DFT results

Compound  System  Method  Remark  Absolute IR intensity A per cell (E-field perpendicular to the surface) [km/mol]
α-cristobalite SiO2(101) slab bearing 4.9 single silanols (≡Si-OH) per square nanometer of surface  band of the bend of OH bonded to Si (mixed with the Si-O stretch of OH bonded to Si; 2 modes per cell) at the reacting site before the step O-SiMe3* + ZnEt2 → O-ZnEt* + SiMe3Et (earlier: SiMe3(NMe2) binds at O-H and loses NMe2 as HNMe2), cell area 1.6 nm²  r²SCAN+rVV10  not checked against measurements  240